Computed values

Calculations on the gas-phase dissociative ionization e⁻ + SiH3(CH2tBu) → SiH3 + CH2tBu⁺ (rearranged) + 2 e⁻ with B2GP-PLYP-D3(BJ)//ωB97X-D3(BJ) (remark: not checked against measurements) yield a thermochemical threshold energy at 0 K of 10.01 eV.
With rev-vdW-DF2, we obtain for Ru(dmbd)(CO)3 adsorbed on Ru(0001) precovered with 1.3 dmbd per nm² (1.59 nm² cell, dmbd: 2,3-dimethylbutadiene) (remark: this method missed its lab check on clean surfaces; a ligand is bound by another atom than usual) an adsorption energy (negative if bound) of -3.73 eV.
Calculations on the gas-phase protolysis Rh(C2H4)2Cp + HCOOH → Rh(C2H4)2(HCOO) + CpH with ωB97M-V//ωB97X-D3(BJ) (remark: this method missed its lab check on activation energies; part of the path wasn't followed, so the barrier may be higher) yield an activation enthalpy at 298 K (from separated reactants, singlet path) of 110.1 kJ/mol.
With LAK on r2SCAN geometries, we obtain for an O atom (of a hydroxyl; neighbours In at 2.24 Å (which has 5 O), In at 2.29 Å (6 O), In at 2.34 Å (6 O); H at 0.974 Å; 0.97 Å from the defect) at interstitial H (charge +1; as a hydroxyl; nearest metals In at 2.6 Å, In at 2.7 Å, In at 2.8 Å, Ga at 3.0 Å and In at 3.2 Å) in a-InGaZnO (In:Ga:Zn = 10:1:1) (remark: such values missed their lab check; a learned potential made the glass) a quadrupole coupling C_Q of ¹⁷O of -6.30 MHz and a field-gradient asymmetry η of 0.41.
Calculations on the reaction SiH2I2 → SiH2I* + I* at a full inhibitor layer of aniline (bound by aniline → C6H6N* + ½ H2; 5.4 per nm²) on bare Cu(111) (1.48 nm² cell) with optB88-vdW//r2SCAN+rVV10 (remark: not checked against measurements; from a constrained structure, not a true saddle) yield a transition-state energy (relative to the separated reactants) of 2.99 eV and an activation barrier (from the adsorbed state) of 3.43 eV.
Calculations on the reaction H* + H* → H2(g) (recombinative desorption) at facing atoms of two dimer rows (Si-H and Ge-H) on H-passivated Si(001)-(2×1) (2.36 nm² cell) with HSE06-D3(BJ)//r2SCAN+rVV10 with a CCSD(T) cluster correction (remark: r2SCAN+rVV10 missed its lab check on barriers; the path was followed in a higher electronic state) yield an activation barrier of 2.68 eV.
With RPBE//rev-vdW-DF2, we obtain for SiClF3* → SiF3* + Cl* on the Si-terminated tetragonal MoSi2(112) surface (remark: the reactant is unbound in this method, so this means little) an activation barrier from the adsorbed reactant of 0.79 eV.
With RPBE//PBE0-D3(BJ), we obtain for the gas-phase reaction cyclo[C(CH2CH3)(SiI3)CHCHCHCH] → EtCp + SiI3 (remark: not checked against measurements) a reaction enthalpy at 298 K of 167.2 kJ/mol.
With ωB97X-D3(BJ), we obtain for gaseous CuF(vtms)⁺ (doublet, rearranged, cation of: fluoro(vinyltrimethylsilane)copper) a zero-point energy of 4.284 eV.
With r2SCAN, we obtain for a Sb-on-Si substitution in beta-Si3N4 (net spin 1 μB at charge 0 and 0 μB at charge -1, in a metastable form at charge 0) (remark: it has rearranged away from the named sites; one charge is never the lowest (negative U)) a mass-weighted displacement ΔQ between the charge states (0/-1) of 1.08 amu^½ Å and a largest displacement of an atom between the charge states (0/-1) of 0.10 Å.
With DD-PBE0 on HSE06 geometries, we obtain for interstitial Ag in α-quartz SiO2 (P3221) (charge +2, spin 1/2, about C2 symmetry, nucleus: Si with 4 O at 1.57 to 1.69 Å, 2.88 Å from the atom with the most spin, mean of 2 alike) a net spin on the atom (in its Voronoi cell) of -0.002 electrons.
Calculations on the gas-phase reaction [CH3][N]1[SiH]2[N]([CH3])[C]12[CH3] → [CH3][N]1[Si]2[N]([CH3])[C]12[CH3] + H with rev-vdW-DF2//PBE0-D3(BJ) (remark: not checked against measurements) yield a reaction enthalpy at 298 K of 298.7 kJ/mol.
Calculations on a two-atom system of uncharged S and Fe in free space (lowest electronic state found, head-on collision, by centre-of-mass energy) with scalar-relativistic ωB97M-V (remark: not checked against measurements) yield a distance of closest approach (at 1000 eV) of 0.4678 Å and a distance of closest approach (at 3000 eV) of 0.3117 Å.
With PBEsol on r2SCAN geometries, we obtain for Ru_i in amorphous Ni60Nb40 (relaxed from the largest voids, mean over sites) (remark: not checked against measurements; a learned potential made the glass) a solution energy (against bulk Ru) of 0.15 eV and a solution energy at the easiest hop's saddle (against bulk Ru) of 1.58 eV.
With HSE06-D3(BJ)//r2SCAN+rVV10, we obtain for the reaction F* + MoOCl4 → MoOFCl4* (bound by one of its O in the place of that F) on amorphous Al2O3 slab terminated by 7.2 F per nm² (1.11 nm² cell) (remark: r2SCAN+rVV10 missed its lab check on barriers; includes a rearrangement of the surface; one patch of a glass that a learned potential made; the slab has a lower form) an activation barrier (from the adsorbed state) of 1.22 eV.
Calculations on interstitial Cl diffusion in TiSi2 (#70) (at rest Cl takes a site of Si and pushes that atom out, with a the shortest axis and c the longest, in the fastest direction, along [001], under 1 bar each of HCl and H2, as if the solution stayed dilute and no compound formed) with RPBE + harmonic transition-state theory on rescaled r2SCAN geometries and vibrations (remark: not checked against measurements) yield a log10 of the permeability in atoms/(m s) (100 °C) of -61.3, a log10 of the permeability in atoms/(m s) (400 °C) of -26.6 and a log10 of the permeability in atoms/(m s) (800 °C) of -10.5.
With r2SCAN, we obtain for near-interface oxygen vacancy in a-HfO2/a-InGa3Zn2O8 (1.7 Å into the amorphous InGa3Zn2O8 from interface 2, at a site bonded to 2 Ga + 1 In + 1 Zn, Fermi level at the VBM of amorphous InGa3Zn2O8, against O2 molecules) (remark: one site in one model; includes a wider rearrangement of the stack; not checked against measurements) a formation energy (charge 0) of 3.84 eV.
With DD-RSH-CAM, we obtain for Sb on Ga's site in ZnInGaO4 (R3m) (remark: a further charge may be stable) a highest stable charge of 2 e and a lowest stable charge of 0.00 e.
Calculations on CoSi2 (#225) (fluorite-type structure, in compression along [100], other stresses relaxed) with PBEsol (remark: past the first instability in r2SCAN) yield a true compressive stress (at 26% compressive strain) of 152.1 GPa, a true compressive stress (at 28% compressive strain) of 177.8 GPa and a true compressive stress (at 30% compressive strain) of 206.8 GPa.
Calculations on the gas-phase ion-pair formation e⁻ + WO2(OH)(OtBu) → WO(OH)(OtBu)⁺ + O⁻ + e⁻ with B2GP-PLYP-D3(BJ)//ωB97X-D3(BJ) (remark: not checked against measurements) yield a thermochemical threshold energy at 0 K of 12.93 eV.
With HISS, we obtain for amorphous Ga-Zn-O (Ga:Zn = 2:1) containing one interstitial O2 molecule (at a site beside a void where it rests at charge 0 as a triplet O2 molecule, with O bonded to Zn at 2.44 Å, and O bonded to no metal) (remark: a learned potential made the glass; not checked against measurements, and a related check on crystals missed; one site in one model) a transition level below conduction band (0/-2) of 1.22 eV, a transition level below conduction band (0/-1) of 1.30 eV and a transition level below conduction band (-1/-2) of 1.14 eV.
With a mean-field microkinetic model on RPBE//rev-vdW-DF2 (worse than guessing on published processes), we obtain for thermal ALD of NiSi on Ni/Si-terminated NiSi(111) from Ni(CH2CHCH2)Cp, then Si2Cl6, then H2 (doses: 10 Pa for 2 s then 100 Pa for 10 s then 100 Pa for 10 s, with 5 s purges) (remark: this model missed its lab check; the model has no sink for the precursor's carbon, so any that stays limits growth; no growth of NiSi; that may be false, as this functional puts deposition too far uphill; a gap in growth may be false, as a full layer can jam in the model) a net Ni growth per cycle (400 °C) of 0.00 atoms/nm² and a net Si growth per cycle (400 °C) of 0.00 atoms/nm².
Calculations on the Σ5 (001) twist grain boundary in rock-salt MgO with r2SCAN (remark: from thin grains and few k-points, so it can be tenths of an eV off) yield a calculated band gap of 4.56 eV.
Calculations on free-standing monolayer 1H-MoS2 with a 21.8°, Mo-Mo-bonded 5-7 tilt boundary and one adsorbed Zn atom (where it lands) with r2SCAN+rVV10 (remark: this method missed its lab check) yield a distance from the sheet's mid-plane of 1.66 Å.
Calculations on gaseous Zr(OiPr)⁻ (triplet, anion of: isopropoxozirconium) with ωB97X-D3(BJ) yield a Hirshfeld charge on the Zr atom of -0.62 e, a Hirshfeld charge on the isopropoxo ligand of -0.38 e, a Hirshfeld spin population on the Zr atom of 1.96 and a Hirshfeld spin population on the isopropoxo ligand of 0.04.
With transition-state theory on rev-vdW-DF2//r2SCAN+rVV10, we obtain for the reaction O-[C4H12NSi]* + MoCl5 → O-MoCl4* + [C4H12NSi]Cl* at a full inhibitor layer of bis(dimethylamino)dimethylsilane (bound by SiMe2(NMe2)2 + H* → SiC4H12N* + C2H7N; 2.0 per nm²), less one molecule per cell, on amorphous TiO2 with 4.1 OH per nm² (1.46 nm² cell, gas at 10 Pa) (remark: not checked against measurements; an unconfirmed saddle; one patch of a glass that a learned potential made; the product can fall back, so it assumes a further step that takes 1 s; with estimated vibrations) a log10 of the net rate per site in s⁻¹, ignoring competing reactions (250 °C) of -8.3, a log10 of the net rate per site in s⁻¹, ignoring competing reactions (400 °C) of -9.6 and a log10 of the net rate per site in s⁻¹, ignoring competing reactions (550 °C) of -10.4.
With harmonic transition-state theory on r2SCAN+rVV10//rev-vdW-DF2, we obtain for the PtSi(011) surface reaction cyclo[CCHCHCHCH]* → cyclo[CCCHCHCH]* + H* (silicon termination, unit cell with b < a < c) (remark: the same calculation in rev-vdW-DF2 missed its lab check on barriers) a log10 of the forward rate constant in s⁻¹ (200 °C) of -0.2, a log10 of the forward rate constant in s⁻¹ (300 °C) of 2.1, a log10 of the forward rate constant in s⁻¹ (400 °C) of 3.8 and a log10 of the backward rate constant in s⁻¹ (300 °C, per site at unit coverages) of 0.7.
Calculations on an extra Sb atom in amorphous Al2O3 (charge 0, mean over cells' lowest sites) with r2SCAN (remark: not checked against measurements; a learned potential made the glass) yield a solution energy (against bulk Sb) of 3.40 eV and a solution energy (against a free Sb atom) of 0.86 eV.
With harmonic transition-state theory on optB88-vdW//rev-vdW-DF2, we obtain for CH3CHC(O)CCHC(ads) → CH2CHC(O)CCHC(ads) + H(ads) on the Mo(110) surface (remark: the same calculation in rev-vdW-DF2 missed its lab check on barriers) a log10 of the forward rate constant in s⁻¹ (200 °C) of 9.4, a log10 of the forward rate constant in s⁻¹ (300 °C) of 10.0, a log10 of the forward rate constant in s⁻¹ (400 °C) of 10.4 and a log10 of the backward rate constant in s⁻¹ (300 °C, per site at unit coverages) of 5.3.
With ωB97M-V//ωB97X-D3(BJ), we obtain for the gas-phase ion-pair dissociation e⁻ + GaF2Cl → GaFCl⁺ + F⁻ + e⁻ (remark: not checked against measurements) a thermochemical threshold energy at 0 K of 10.41 eV.
Calculations on an N vacancy near the interface of pseudomorphic Al0.5Ga0.5N on GaN(0001) (6.2 Å into the GaN from interface 2, the N face, (000-1), of GaN against Al0.5Ga0.5N, at a site bonded to 4 Ga) with HSE06 (remark: one site in one model; this method missed its lab check) yield an isotropic Ga-69 hyperfine coupling of the atom with the most spin (charge state 0) of 764.6 MHz.
With ωB97M-V//ωB97X-D3(BJ), we obtain for the gas-phase fragmentation of MoO2Br⁺ to Br⁺ and neutral MoO2 (remark: not checked against measurements) a dissociation energy at 0 K of 6.22 eV.